First-principles data

Within DD-PBE0 on HSE06 geometries, iron replacing boron (FeB) in c-BN (charge 0, spin 5/2, about Td symmetry, nucleus: B with 4 N at 1.54 to 1.57 Å, 5.13 Å from the atom with the most spin, mean of 12 alike) is found to have an isotropic hyperfine parameter a for ¹¹B of 0.18 MHz, a b(¹¹B) (A∥ = a + 2b) of 0.18 MHz, a nuclear quadrupole coupling constant of ¹¹B of 0.12 MHz and a net unpaired spin inside the atomic Voronoi polyhedron of 0.002 electrons.